DFT results

When Ta adsorbed on free-standing single-layer 2H-WS2 is calculated with HSE06 (remark: the same atoms are lower as another defect; not checked against measurements), the binding energy of the free neutral atom to the sheet (positive if bound) is 1.83 eV.
We ran HSE06 on an adatom of Al on free-standing monolayer SnS (puckered) (remark: not checked against measurements) and found that its binding energy of the free neutral atom to the sheet (positive if bound) is 1.59 eV.
We ran HSE06 on interstitial W inside the layer of free-standing monolayer WSi2N4 (remark: the same atoms are lower as another defect; not checked against measurements) and found that its binding energy of the free neutral atom to the sheet (positive if bound) is -2.94 eV.
When interstitial H inside the layer in free-standing monolayer 1T-HfSe2 is calculated with r²SCAN+rVV10 (remark: depends on the cell's size; the same atoms are lower as another defect; not checked against measurements), the binding energy of the free neutral atom to the sheet (positive if bound) is 0.88 eV.
We ran HSE06 on interstitial H inside the layer in free-standing monolayer GaSe (remark: not checked against measurements) and found that its binding energy of the free neutral atom to the sheet (positive if bound) is 0.60 eV.
We ran rev-vdW-DF2 on Ga adsorbed on free-standing single-layer 2H-MoS2 (remark: depends on the cell's size; a carrier spreads over the cell; not checked against measurements) and found that its binding energy of the free neutral atom to the sheet (positive if bound) is 1.42 eV.
We ran rev-vdW-DF2 on an adatom of Ni on free-standing monolayer GeSe (puckered) (remark: the same atoms are lower as another defect; not checked against measurements) and found that its binding energy of the free neutral atom to the sheet (positive if bound) is 3.99 eV.